{"compound": "GeSi2N4", "space_group": "P21/m", "system": "(010) surface, 4.4 Å film", "method": "PBE+D3(BJ)", "remark": "doubtful: it includes the strain energy of another functional's geometry", "surface energy σ [J/m2]": 2.9}
{"compound": "Zn3SSe2", "space_group": "Cmc21", "system": "(100) surface, 17.6 Å film", "method": "LDA", "remark": "doubtful: it includes the strain energy of another functional's geometry", "surface energy σ [J/m2]": 0.5}
{"compound": "orthorhombic zirconium titanium carbide (Zr2TiC3)", "space_group": "Immm", "system": "(001)-oriented surface, 19.5 Å film", "method": "PBE", "surface energy σ [J/m2]": 3.2}
{"compound": "orthorhombic tantalum oxide (Ta2O5)", "space_group": "Pmmn", "system": "(010)-oriented surface, 13.1 Å film", "method": "PBE", "surface energy σ [J/m2]": 0.6}
{"compound": "M'-type YTaO4(010) surface", "system": "16.3 Å film", "method": "PBE", "remark": "doubtful: it includes the strain energy of another functional's geometry", "surface energy σ [J/m2]": 0.6}
{"compound": "rhombohedral magnesium scandium aluminum oxide (MgScAlO4)", "space_group": "R3m", "system": "(11-20)-oriented surface, 4.9 Å film", "method": "SevenNet-l3i5 (machine-learned potential)", "surface energy σ [J/m2]": 1.3}
{"compound": "monoclinic iron platinum silicide (FePtSi2)", "space_group": "P2_1", "system": "(001)-oriented surface, 9.3 Å film", "method": "revPBE", "remark": "doubtful: it includes the strain energy of another functional's geometry", "surface energy σ [J/m2]": 1.3}
{"compound": "orthorhombic Ge1 Ni1 Pd1 Si1(010) surface", "space_group": "Pmc2_1", "system": "5.9 Å film", "method": "PBEsol", "surface energy σ [J/m2]": 1.8}